* hydroxylated m-HfO₂(1̄11) with terminal and bridging OH coverages of 2.3 and 2.3 nm⁻², surface Hf atom (bonded to 7 O; 1.8 Å below the adsorbate-free surface's top heavy atom) beside reacted HBr (split into Br (on Hf) and H (on O)), at a coverage of 0.76/nm²: r2SCAN on r2SCAN+rVV10 geometries (remark: other products may be lower) Bader atomic charge q(Hf) in the electronic ground state 2.67 e, net Bader charge of the core-ionized hafnium atom, core-hole charge included 2.81 e